{"compound": "Li4MnCl5", "space_group": "P4/nmm", "method": "r2SCAN+U+rVV10", "maximum on-site magnetic moment [μB]": 4.71, "magnetization [T]": 0.00, "magnitude of the spin polarisation P at the Fermi energy [%]": 0.0, "E(lowest non-FM order) − E(FM) [meV per magnetic atom]": -105}
{"compound": "VSO4", "space_group": "Cmcm", "method": "r2SCAN+U", "ρ_calc [g/cm³]": 3.51}
{"compound": "Nb3Au", "space_group": "Pm-3n, No. 223", "expt.": "band gap 0 eV (A15, a metal, no gap)", "method": "PBE", "calculated band gap [eV]": 0.00}
{"compound": "CaMg2Zn3P4", "space_group": "P-3m1, No. 164", "method": "r2SCANh", "mean atomic volume [Å3/atom]": 18.7}
{"compound": "InIrS", "space_group": "P2_1/c, No. 14", "method": "HSE06", "calculated lowest direct bandgap [eV]": 0.64}
{"compound": "Cs2HgSiTe4", "space_group": "I-42m, No. 121", "method": "HSE06", "calculated lowest direct bandgap [eV]": 1.97}
{"compound": "Rb2MnPdF6", "space_group": "Fm-3m, No. 225", "system": "element: Pd", "method": "r2SCAN+U+V (U and V by linear response)", "r2SCAN+U+V band gap [eV]": 3.83}
{"compound": "Sr2Mn2As2O", "space_group": "P-4m2, No. 115", "method": "r²SCAN", "formation energy from the elements [eV per atom]": -1.44}
{"compound": "Ti3As", "space_group": "Pm-3n, No. 223", "method": "PBE", "total magnetic moment per atom [μ_B/atom]": 0.00}
{"compound": "BaLaFe7", "space_group": "R-3m, No. 166", "method": "r²SCAN", "mean atomic volume [Å3/atom]": 17.2}
{"compound": "KInAt4", "space_group": "I-42m, No. 121", "method": "r²SCAN", "mean atomic volume [Å3/atom]": 52.6}
{"compound": "Na3Co2AlO6", "space_group": "P-3m1, No. 164", "method": "r2SCAN+U", "mean atomic volume [Å3/atom]": 9.3}
{"compound": "UGaGe", "space_group": "Cc, No. 9", "method": "r²SCAN", "remark": "the crystal is unstable", "negative of the reaction energy with ice [eV per molecule]": 3.92}
{"compound": "H3PO2", "space_group": "P2_1, No. 4", "expt.": "H3PO2 (phase not stated): density 1.49 g/cm³ (298 K)", "method": "r2SCAN+D4", "ρ_calc [g/cm³]": 1.89, "decomposition energy ΔEd (compound minus competing phases) [meV/atom]": 41}
{"compound": "Hf3Ga2", "space_group": "P4/mbm", "method": "PBE", "shear modulus [GPa]": 72, "E [GPa]": 179}
{"compound": "MnRhAs", "space_group": "P4/nmm", "method": "r²SCAN", "ρ_calc [g/cm³]": 9.18, "decomposition energy ΔEd (compound minus competing phases) [meV/atom]": 167, "atomisation energy per atom [eV per atom]": 4.20, "density of states at the Fermi level [per eV per atom]": 0.38}
{"compound": "Hf3Ta2Ir3C", "space_group": "P63/mcm", "method": "r²SCAN", "total magnetic moment per atom [μ_B/atom]": 0.00}
{"compound": "WSe2", "space_group": "R3m", "expt.": "WSe2 (2H, P63/mmc): smallest direct gap 1.78 eV (single crystal, 117 K, A exciton series limit, n = 2 to 5, thickness above 200 nm, exciton absorption series)", "method": "HSE06", "calculated lowest direct bandgap [eV]": 1.99}
{"compound": "Cs2Tl3I5Br2", "space_group": "Pmmm", "method": "r2SCAN+rVV10", "ρ_calc [g/cm³]": 5.56, "decomposition energy ΔEd (compound minus competing phases) [meV/atom]": 43, "atomisation energy per atom [eV per atom]": 2.59}
{"compound": "Li2MgCl4", "space_group": "I-42m, No. 121", "method": "r2SCAN+rVV10", "formation energy from the elements [eV per atom]": -2.10}
{"compound": "Y3Co2", "space_group": "Pnnm, No. 58", "method": "r²SCAN", "formation energy from the elements [eV per atom]": -0.04}
{"compound": "LaAgSb2", "space_group": "P4/nmm, No. 129", "method": "r2SCAN+rVV10", "formation energy from the elements [eV per atom]": -0.86}
{"compound": "Hg3(AsO4)I", "space_group": "P21", "method": "HSE06+D3", "total magnetic moment per atom [μ_B/atom]": 0.00}
{"compound": "Na2P3", "space_group": "Fmmm, No. 69", "method": "r²SCAN", "mean atomic volume [Å3/atom]": 22.0}
{"compound": "NaCoGeO4", "space_group": "P2_1/m, No. 11", "method": "r²SCAN", "formation energy from the elements [eV per atom]": -1.75}
{"compound": "MnO2", "space_group": "I41/amd", "method": "r2SCAN+U", "total magnetic moment per atom [μ_B/atom]": 0.00}
{"compound": "Cs3Ba2SbBr4", "space_group": "R-3m, No. 166", "system": "temperature: 300", "method": "Boltzmann equation in PET-MAD, on a structure that the potential relaxed and DFT didn't", "orientationally averaged κph at T = 300 K from the BTE with MLIP force constants [W m⁻¹ K⁻¹]": 0.41, "maximum directional lattice thermal conductivity κ_lat at T = 300 K (BTE with MLIP force constants) [W m⁻¹ K⁻¹]": 0.44, "Boltzmann-transport lattice thermal conductivity κl along the poorest-conducting direction at 300 K from a machine-learned force field [W m⁻¹ K⁻¹]": 0.35, "κL,max/κL,min at 300 K (MLIP, BTE)": 1.27, "Tr(κL)/3 of the isotope-pure crystal at 300 K from the phonon Boltzmann equation with an ML interatomic potential [W m⁻¹ K⁻¹]": 0.41, "mean ratio of phonon linewidth to phonon frequency at 300 K from the Boltzmann equation with MLIP force constants [%]": 7.1}
{"compound": "RuRh4Ga5", "space_group": "P4/m, No. 83", "method": "r²SCAN", "mean atomic volume [Å3/atom]": 13.5}
{"compound": "Na2MnOF4", "space_group": "Immm", "method": "r2SCAN+U", "mean atomic volume [Å3/atom]": 14.1}
{"compound": "CaUF6", "space_group": "Amm2, No. 38", "method": "r2SCAN+U", "formation energy from the elements [eV per atom]": -4.05}
{"compound": "Rb3Mg2Cl4F7", "space_group": "I4/mmm, No. 139", "method": "r2SCAN+rVV10", "formation energy from the elements [eV per atom]": -2.67}
{"compound": "KPbF3", "space_group": "R3c, No. 161", "method": "DD-RSH-CAM with spin-orbit coupling", "calculated band gap [eV]": 7.13}